## Al2NiPt [Pmn2_1, No. 31], biaxially strained by -1% in the (100) plane
PBEsol results
electronic DOS in a window of about ±0.2 eV centered on the Fermi energy: 0.345 states/eV per atom
strain energy Es: 1.806 meV/atom
mean biaxial stress (tension positive): -2.237 GPa

## MoCr4N5 [P-6m2, No. 187]
LDA results
electronic DOS in a window of about ±0.2 eV centered on the Fermi energy: 0.671 states/eV per atom